Computed values

| Compound | System | Theory | Remark | ΔΦ_Bn (mean of top and bottom interfaces, up minus down polarization) [eV] | Energy of the up-polarized state relative to the down-polarized state [J m⁻²] |
|---|---|---|---|---|---|
| w-Al0.67Sc0.33N(0001) capacitor (Pt(111) electrodes, shorted, V = 0) | 8 cation planes thick, ordered alloy with zigzag chains of the rarer cation, fcc Pt strained to fit the film, abrupt single-domain model, with 2/3 N added for each outermost cation at its top interface | LDA on r2SCAN+rVV10 geometries | not checked against measurements; an electrode reconstructed | -0.20 | -0.67 |
| MFM capacitor at V = 0 (film: Pca21 Hf0.5Zr0.5O2 (001), both electrodes: W (110)) | 8-cation-layer ordered-alloy film, bcc-W electrodes strained to the film lattice, monodomain, sharp interfaces, P relative to cubic fluorite, top interface with 1/2 extra H per terminal cation | PBEsol on r2SCAN+rVV10 geometries | not checked against measurements | -0.16 | -0.12 |